First-principles data

| compound | space group | case | method | remark | result | expt. |
|---|---|---|---|---|---|---|
| AlGaNP | Pmm2, #25 | - | DFT (r2SCAN) | doubtful | density of states within about 0.4 eV of the Fermi level 0.029 states/eV per atom | - |
| TiNbRu2 | P4/mmm | (110) surface, 6.6 Å film | DFT-PBEsol | - | density of states within about 0.2 eV of the Fermi level 0.759 states/eV per atom | - |
| Ta2NbN3 | R32 | - | DFT-PBE | - | computed band gap 0.00 eV | - |
| zinc-blende ZnTe(110) slab | - | film thickness 13.1 Å | bond-order (force field) | - | surface energy 0.74 J/m2 | surface energy 0.56 J/m² ((110) face, fracture energy, fracture experiments) |
| Ni2AuIn2 | P3m1 | (11-20) surface, 4.3 Å film | DFT (r2SCAN) | doubtful: it includes the strain energy of another functional's geometry | surface energy 1.05 J/m2 | - |
| beta-GaInO₃(100) slab | - | film thickness 12.7 Å | SevenNet-0 (machine-learned potential) | - | surface energy 0.37 J/m2 | - |
| PtFeGeSi | P2₁, #4 | - | MACE-MPA-0 (machine-learned potential) | - | bulk modulus 112 GPa | - |
| TiMoS4 | P-6m2 | neutral Mo-on-Ti antisite, 24-atom cell | PBE+D3(BJ) | - | mean outward shift of the defect site's first shell of neighbours -0.011 Å; largest shift of a host atom 0.020 Å | - |
| HfZrSi2O8 | Pm | neutral Si vacancy (site 2 of 2), 24-atom cell | DFT (r2SCAN) | - | net spin moment of the cell 4 μB; largest spin moment on one atom 1.214 μB | - |
| Al2PSb | P3m1 | (11-20) surface, 12.3 Å film | DFT-PBEsol | - | ionization energy 4.83 eV | - |
| ZrTiO4 | P2/c | (001) surface, 10.2 Å film | SevenNet-l3i5 (machine-learned potential) | - | surface energy 0.93 J/m2 | - |
| Au-Ag-In compound AuAg₁₂In₃ | Pmmm, #47 | Cd replacing Ag (Cd_Ag) (site 5 of 5), x_Cd = 8.33% | DFT (LDA) | - | density of states within about 0.4 eV of the Fermi level 0.297 states/eV per atom | - |
| NiSb₂ (nickel antimonide) | Pnnm, #58 | (010)-oriented surface, film thickness 9.4 Å | DFT (LDA) | doubtful: it includes the strain energy of another functional's geometry | surface energy 0.99 J/m2 | - |
| Mn-Bi compound MnBi | P6₃/mmc, #194 | (101̄0)-oriented surface, film thickness 3.7 Å | DFT-PBEsol | doubtful: it includes the strain energy of another functional's geometry | surface energy 0.80 J/m2 | - |
| In3GaP2As2 | Fmm2 | - | PBE+D4 | - | volume 25.5 Å³/atom | - |
| Al₃Ga₃P₅As | P1, #1 | Pb replacing Al (Pb_Al) (next to 2 As and 2 P), site fraction 1/6 | DFT-PBE | - | lattice constant a 3.970 Å; lattice constant b 6.840 Å; lattice constant c 10.49 Å; mean distance from the doped site to its 4 nearest neighbours 2.690 Å; change in volume per atom 3.532 % | - |
| Mg-Li-Bi compound MgLiBi | F4̄3m, #216 | (110)-oriented surface, film thickness 11.4 Å | PBE+D3(BJ) | - | computed band gap 0.00 eV | bulk MgLiBi (antifluorite type, F-43m): band gap 0.4 eV |
| Ge₁₁Si | P1, #1 | neutral missing Ge atom (V_Ge) (site 3 of 11), Si-rich environment, 24 atoms per supercell | DFT-PBE | - | defect formation energy 2.61 eV | - |
| beta-Sn3N4 | P63/m | - | DFT-PBE | - | elastic constant C44 33.16 GPa; Poisson's ratio (Hill average) 0.355; Vickers hardness (empirical estimate) 5.201 GPa; longitudinal speed of sound in a polycrystal 5.184 km/s; transverse speed of sound in a polycrystal 2.459 km/s; elastic Debye temperature 319.3 K | Sn3N4 (γ, spinel, Fd-3m): Vickers hardness 11 GPa |
| tetragonal MoO₂(100) slab | - | film thickness 9.3 Å | optB88-vdW | doubtful: the run may have ended in a false, metastable or unconverged electronic or spin state | density of states within about 0.2 eV of the Fermi level 0.879 states/eV per atom; spin polarisation near the Fermi level 6.84 %; largest spin moment on one atom 1.000 μB | - |
| SnSi₇ (tin silicide) | P4̄3m, #215 | - | DFT-PBE | - | lattice constant a 5.611 Å | - |
| Mg2PtSi | P63/mmc | - | DFT (LDA) | - | lattice constant a 4.246 Å; lattice constant c 8.393 Å | a = 4.254, c = 8.542 Å (ordered Na3As type) |
| ilmenite-type TiZnO₃ | R3̄, #148 | - | HSE06+D3(BJ)-ATM | - | computed band gap 4.78 eV | band gap 3.06 eV |
| Sr(110) slab | Im3̄m, #229 | film thickness 6.6 Å | PW91 | doubtful: it includes the strain energy of another functional's geometry | surface energy 0.35 J/m2 | - |